Calculated properties

the reaction H2* + O* → OH* + H* on Ru(0001) was studied in harmonic transition-state theory on rev-vdW-DF2 (remark: this method missed its lab check on barriers), where its log10(kf/s⁻¹) at 200 °C, per site at unit coverages equals 1.0, its log10(kf/s⁻¹) at 300 °C, per site at unit coverages equals 3.0, its log10(kf/s⁻¹) at 400 °C, per site at unit coverages equals 4.4 and its log10 of the reverse rate constant in s⁻¹ at 300 °C, per site at unit coverages equals 4.1.

on Mo(110), the step Mo(cyclo-C(CHCH3)CHCHCHCH)(a) → Mo(a) + cyclo-C(CHCH3)CHCHCHCH(a) was studied in harmonic transition-state theory on optB88-vdW//rev-vdW-DF2 (remark: the same calculation in rev-vdW-DF2 missed its lab check on barriers; the barrier may be far too high, as the path may not begin at the reactant's lowest pose), where its log10 of the rate constant of the forward reaction in s⁻¹ at 200 °C equals 10.2, its log10 of the rate constant of the forward reaction in s⁻¹ at 300 °C equals 10.7, its log10 of the rate constant of the forward reaction in s⁻¹ at 400 °C equals 11.1 and its log10 of the reverse rate constant in s⁻¹ at 300 °C, per site at unit coverages equals 9.4.